Simulation summary

Task: estimate the optB88-vdW//rev-vdW-DF2 result for AlH(CH3) on Al-terminated γ-TiAl(110) (remark: the same calculation in rev-vdW-DF2 missed its lab check).
Answer: ΔE_form with Al(s) and CH4(g) as reference states -0.40 eV

Task: estimate the HSE06 result for an interstitial N2 molecule in amorphous In-Ga-Zn oxide (In:Ga:Zn = 2:1:2) (at a site beside a void where it rests at charge 0 as an N2 molecule, with N bonded to no metal, and N bonded to Zn at 2.34 Å, Fermi level at the conduction band minimum, against N2 gas) (remark: a learned potential made the glass; not checked against measurements; without dispersion; one site in one model).
Answer: ΔE_f (charge 0) 1.72 eV

Task: estimate the HISS result for O_i point defect near the interface of a-Al2O3 on a-InGa3Zn2O8 (0.9 Å into the amorphous InGa3Zn2O8 from interface 2, bonded to 1 Al + 1 In + 1 O at charge +2, bonded to 1 Ga + 1 In + 1 Zn at charge -2, Fermi level at the VBM of amorphous InGa3Zn2O8, against O2 molecules) (remark: one site in one model; not converged with the cell's size; not checked against measurements).
Answer: ΔE_f, charge state +2 -1.52 eV

Task: estimate the r2SCAN result for Cl on O's site in amorphous In-Zn oxide (In:Zn = 1:5) (at an O site originally bonded to Zn at 1.96 Å, Zn at 1.98 Å, Zn at 2.00 Å, In at 2.23 Å, Fermi level at the conduction band minimum, against ½Cl2 and ½O2) (remark: a learned potential made the glass; not checked against measurements; one site in one model; in a larger cell the conduction band may take its electrons; includes a lasting rearrangement of the glass).
Answer: ΔE_f (charge -1) 4.62 eV

Q: What does HSE06 (relaxed in HSE06) give for molecular N2 at an interstitial site in a-In2O3 (mean over sites beside voids, Fermi level at the conduction band minimum, against N2 gas) (remark: a learned potential made the glass; not checked against measurements; without dispersion)?
A: The ΔE_f (charge 0) is 1.46 eV.

Task: estimate the RPBE//rev-vdW-DF2 result for AlFI3 adsorbed on Al/Ir-terminated IrAl(110) (remark: the same calculation in rev-vdW-DF2 missed its lab check; a bond is so stretched that an adsorbate may be little more than its pieces; some starts fell apart, so it may be short-lived).
Answer: E_form using solid Al and HF, HI and H2 gases as references -5.71 eV

Task: estimate the optB88-vdW//rev-vdW-DF2 result for CH3CH2CH2C adsorbed on Co/Si-terminated CoSi(100) (remark: the same calculation in rev-vdW-DF2 missed its lab check).
Answer: formation energy relative to CH4(g) and H2(g) 2.76 eV

Task: estimate the r2SCAN result for fluorine interstitial (F_i) in amorphous InGaZnO4 (at a site where it rests at charge -1 as a fluoride ion, with F bonded to In at 2.12 Å, Zn at 2.23 Å, In at 2.28 Å, Fermi level at the conduction band minimum, against ½F2) (remark: a learned potential made the glass; not checked against measurements; one site in one model; includes a lasting rearrangement of the glass).
Answer: ΔE_f (charge -1) -3.27 eV